Simulation summary

RPBE run on face-centered cubic gold, migration of the Co_Au–V_Au pair, path: the lowest for long-range travel finished: migration energy ΔE_m = 0.63 eV